A (11-20) slab of GaAlBi2 (R3m, No. 160) (slab thickness = 11.2 Å) was studied in PET-MAD-S 1.6 (machine-learned potential), where its surface energy γ equals 0.46 J m⁻².
Within r²SCAN+SOC, a neutral S vacancy in Cs2Lu2Bi2S (I4/mmm, No. 139) (35-atom simulation cell) is found to have a density of states within about 0.4 eV of the Fermi energy of 0.278 states/eV per atom.